{"compound": "gaseous ZnH(NMe2)", "system": "name: (dimethylamido)hydridozinc", "method": "B2GP-PLYP-D3(BJ)//ωB97X-D3(BJ)", "remark": "not checked against measurements", "vertical ionization energy [eV]": 7.74, "adiabatic ionization energy [eV]": 7.56}